First-principles data

At the PET-OMAD-S (machine-learned potential) level, ilmenite-type zinc metatitanate (space group #148) shows an elastic stiffness constant C44 of 35.27 GPa, a Poisson's ratio (Voigt–Reuss–Hill average) of 0.366, a polycrystalline longitudinal elastic wave velocity vl of 6.987 km/s, a speed of sound (shear waves, polycrystal) of 3.211 km/s and a Debye temperature (elastic) of 496.2 K.